Simulation summary

compound, space group, system, theory, remark, result
cubic La4RuCd, F-43m, r2SCAN-relaxed structure, HSE06, -, ρ₀λ product (constant mean free path approximation) 41.3 ×10⁻¹⁶ Ω m²
CrB-type nickel monoboride, -, "r²SCAN meta-GGA geometry, axes labelled b, c, a from longest to shortest", HSE06, -, ρ₀λ product along a (constant mean free path approximation) 13.4 ×10⁻¹⁶ Ω m²; ρλ along the b axis at constant λ 11.3 ×10⁻¹⁶ Ω m²; ρ₀λ product along c (constant mean free path approximation) 8.73 ×10⁻¹⁶ Ω m²; ρ0λ from the directionally averaged conductivity in the constant-mean-free-path approximation 10.8 ×10⁻¹⁶ Ω m²
tetragonal SrCu2Si2, I4/mmm, -, LAK, not checked against measurements, ρ₀λ product along a (constant mean free path approximation) 13.9 ×10⁻¹⁶ Ω m²; ρ₀λ product along c (constant mean free path approximation) 10.5 ×10⁻¹⁶ Ω m²; orientation-averaged ρ₀λ figure of merit in the constant-mean-free-path approximation 12.6 ×10⁻¹⁶ Ω m²
cubic CrGa4, Im-3m, r2SCAN-relaxed structure, LAK, -, ρ₀λ product (constant mean free path approximation) 117 ×10⁻¹⁶ Ω m²
orthorhombic Nb2B3, Cmcm, "geometry optimized at the r²SCAN level, axis convention c < a < b", r2SCAN, -, ρ₀λ product along a (constant mean free path approximation) 10.8 ×10⁻¹⁶ Ω m²; ρλ along the b axis at constant λ 14.5 ×10⁻¹⁶ Ω m²; ρ₀λ product along c (constant mean free path approximation) 8.59 ×10⁻¹⁶ Ω m²; ρ0λ from the directionally averaged conductivity in the constant-mean-free-path approximation 10.8 ×10⁻¹⁶ Ω m²
tetragonal LuCu4Al8, I4/mmm, r2SCAN-relaxed structure, HSE06, -, ρ₀λ product along a (constant mean free path approximation) 17.5 ×10⁻¹⁶ Ω m²; ρ₀λ product along c (constant mean free path approximation) 17.7 ×10⁻¹⁶ Ω m²; ρ0λ from the directionally averaged conductivity in the constant-mean-free-path approximation 17.6 ×10⁻¹⁶ Ω m²
hexagonal Hf6CoBi2, P-62m, r2SCAN-relaxed structure, HSE06, -, ρ₀λ product along a (constant mean free path approximation) 76.6 ×10⁻¹⁶ Ω m²; ρ₀λ product along c (constant mean free path approximation) 7.40 ×10⁻¹⁶ Ω m²; ρ0λ from the directionally averaged conductivity in the constant-mean-free-path approximation 18.6 ×10⁻¹⁶ Ω m²
orthorhombic Na2Tl, C2221, "r²SCAN meta-GGA geometry, axes labelled b, c, a from longest to shortest", HSE06, "its Fermi surface is small, so slight doping could change this greatly", ρ₀λ product along a (constant mean free path approximation) 154 ×10⁻¹⁶ Ω m²; ρλ along the b axis at constant λ 207 ×10⁻¹⁶ Ω m²; ρ₀λ product along c (constant mean free path approximation) 167 ×10⁻¹⁶ Ω m²; ρ0λ from the directionally averaged conductivity in the constant-mean-free-path approximation 173 ×10⁻¹⁶ Ω m²
C54 TiGe2, Fddd, "r2SCAN structure, axes a < b < c", HSE06, -, ρ₀λ product along a (constant mean free path approximation) 13.4 ×10⁻¹⁶ Ω m²; ρλ along the b axis at constant λ 15.3 ×10⁻¹⁶ Ω m²; ρ₀λ product along c (constant mean free path approximation) 15.4 ×10⁻¹⁶ Ω m²; ρ0λ from the directionally averaged conductivity in the constant-mean-free-path approximation 14.6 ×10⁻¹⁶ Ω m²
CsCl-type AgZn, -, r2SCAN-relaxed structure, r2SCAN, -, ρ₀λ product (constant mean free path approximation) 8.15 ×10⁻¹⁶ Ω m²
hexagonal LaPdTl, P-62m, r2SCAN-relaxed structure, PBEsol, -, ρ₀λ product along a (constant mean free path approximation) 25.3 ×10⁻¹⁶ Ω m²; ρ₀λ product along c (constant mean free path approximation) 12.9 ×10⁻¹⁶ Ω m²; ρ0λ from the directionally averaged conductivity in the constant-mean-free-path approximation 19.1 ×10⁻¹⁶ Ω m²
Lu2Pd2In, P4/mbm, r2SCAN structure, PBEsol, -, ρ₀λ product along a (constant mean free path approximation) 20.7 ×10⁻¹⁶ Ω m²; ρ₀λ product along c (constant mean free path approximation) 14.5 ×10⁻¹⁶ Ω m²; ρ0λ from the directionally averaged conductivity in the constant-mean-free-path approximation 18.1 ×10⁻¹⁶ Ω m²
tetragonal Ti2Ga3, P4/m, r2SCAN-relaxed structure, r2SCAN, -, ρ₀λ product along a (constant mean free path approximation) 14.1 ×10⁻¹⁶ Ω m²; ρ₀λ product along c (constant mean free path approximation) 19.4 ×10⁻¹⁶ Ω m²; ρ0λ from the directionally averaged conductivity in the constant-mean-free-path approximation 15.5 ×10⁻¹⁶ Ω m²
AlB2-type zirconium boride, -, r2SCAN-relaxed structure, PBEsol, -, ρ₀λ product along a (constant mean free path approximation) 22.5 ×10⁻¹⁶ Ω m²; ρ₀λ product along c (constant mean free path approximation) 25.1 ×10⁻¹⁶ Ω m²; ρ0λ from the directionally averaged conductivity in the constant-mean-free-path approximation 23.3 ×10⁻¹⁶ Ω m²
orthorhombic CaPdCd, Pnma, "DFT-r2SCAN optimised structure, b0 < a0 < c0", LAK, -, ρ₀λ product along a (constant mean free path approximation) 16.8 ×10⁻¹⁶ Ω m²; ρλ along the b axis at constant λ 13.8 ×10⁻¹⁶ Ω m²; ρ₀λ product along c (constant mean free path approximation) 15.7 ×10⁻¹⁶ Ω m²; ρ0λ from the directionally averaged conductivity in the constant-mean-free-path approximation 15.3 ×10⁻¹⁶ Ω m²
maldonite (Au2Bi), -, r2SCAN-relaxed structure, r2SCAN+SOC, -, ρ₀λ product (constant mean free path approximation) 23.4 ×10⁻¹⁶ Ω m²
face-centered cubic aluminium, -, r2SCAN-relaxed structure, r2SCAN, -, ρ₀λ product (constant mean free path approximation) 5.32 ×10⁻¹⁶ Ω m²
MgAlSi, Pnma, -, TASK, not checked against measurements, ρ₀λ product along a (constant mean free path approximation) 47.5 ×10⁻¹⁶ Ω m²; ρλ along the b axis at constant λ 10.5 ×10⁻¹⁶ Ω m²; ρ₀λ product along c (constant mean free path approximation) 13.5 ×10⁻¹⁶ Ω m²; orientation-averaged ρ₀λ figure of merit in the constant-mean-free-path approximation 15.8 ×10⁻¹⁶ Ω m²
orthorhombic TNSe, -, "crystal structure from r²SCAN, cell edges a, b, c in order of increasing length", LAK, "without dispersion, so weakly bound layers or chains may lie too far apart", ρ₀λ product along a (constant mean free path approximation) 43.7 ×10⁻¹⁶ Ω m²; ρλ along the b axis at constant λ 646 ×10⁻¹⁶ Ω m²; ρ₀λ product along c (constant mean free path approximation) 356 ×10⁻¹⁶ Ω m²; ρ0λ from the directionally averaged conductivity in the constant-mean-free-path approximation 110 ×10⁻¹⁶ Ω m²
hexagonal ScZn2, P63/mmc, r2SCAN-relaxed structure, LAK, -, ρ₀λ product along a (constant mean free path approximation) 14.4 ×10⁻¹⁶ Ω m²; ρ₀λ product along c (constant mean free path approximation) 18.7 ×10⁻¹⁶ Ω m²; ρ0λ from the directionally averaged conductivity in the constant-mean-free-path approximation 15.6 ×10⁻¹⁶ Ω m²
La3GaBr3, Pm-3m, r2SCAN structure, HSE06, "without dispersion, so weakly bound layers or chains may lie too far apart", ρ₀λ product (constant mean free path approximation) 48.8 ×10⁻¹⁶ Ω m²
YAuGe, P63mc, r2SCAN structure, HSE06, "its Fermi surface is small, so slight doping could change this greatly", ρ₀λ product along a (constant mean free path approximation) 126 ×10⁻¹⁶ Ω m²; ρ₀λ product along c (constant mean free path approximation) 316 ×10⁻¹⁶ Ω m²; ρ0λ from the directionally averaged conductivity in the constant-mean-free-path approximation 157 ×10⁻¹⁶ Ω m²
orthorhombic Li2La2Ge3, Cmcm, "r²SCAN meta-GGA geometry, axes labelled b, c, a from longest to shortest", HSE06, -, ρ₀λ product along a (constant mean free path approximation) 61.1 ×10⁻¹⁶ Ω m²; ρλ along the b axis at constant λ 166 ×10⁻¹⁶ Ω m²; ρ₀λ product along c (constant mean free path approximation) 61.8 ×10⁻¹⁶ Ω m²; ρ0λ from the directionally averaged conductivity in the constant-mean-free-path approximation 77.7 ×10⁻¹⁶ Ω m²
monoclinic Pt5P2, C2/c, "relaxed using the r2SCAN functional, b the shortest axis and a the longest", PBEsol, -, ρ0λ from the directionally averaged conductivity in the constant-mean-free-path approximation 17.7 ×10⁻¹⁶ Ω m²